When CaCeF8Li2 (I-4) is calculated with DFT (r2SCAN), the E_CB2 − E_CB1 is 0.03 eV, the hole effective mass is 11 mₑ, the density of states effective mass of holes is 21 mₑ, the hole effective density of states (Nv) at room temperature is 2.4e+21 cm^-3 and the VB1–VB2 splitting is 0.00 eV.